{"compound": "CsLaFeZr6Cl18", "space_group": "P-31c, #163", "method": "r²SCAN+rVV10", "hole mass (along c) [m_e]": 26}